r2SCAN+rVV10 run on Pb3Sn3S3TeSe2 (Cm) finished: enthalpy of mixing ΔH_mix from the R3m end members PbSnSSe and PbSnSTe = 5.311 meV per atom
DFT-HSE06 run on Pb4Sn4S4TeSe3 (R3m) (remark: doubtful: it includes the strain energy of another functional's geometry) finished: enthalpy of mixing ΔH_mix from the R3m end members PbSnSSe and PbSnSTe = 4.798 meV per atom
DFT-PBE run on Pb2Sn2S2TeSe (Pm) (remark: doubtful: it includes the strain energy of another functional's geometry) finished: enthalpy of mixing ΔH_mix from the R3m end members PbSnSSe and PbSnSTe = 8.339 meV per atom